Simulation summary

We ran HSE06+D3 on HoSeBr (space group Pmmn) (remark: 4f moments left out) and found that its total magnetic moment per atom is 0.00 μ_B/atom. We ran DFT-r2SCAN on Li8NiTa7O24 (space group P1) (remark: the magnetic order is undecided) and found that its total magnetic moment per atom is 0.03 μ_B/atom.